Crystal	Space group	Functional	Resistivity times mean free path along worst axis [×10⁻¹⁶ Ω m²]	Spin polarisation of current [%]
FeNi2Se4	C2/m, No. 12	r2SCAN	35.3	-48
Fe4Rh3Pd	P4/mmm	r2SCAN	13.8	63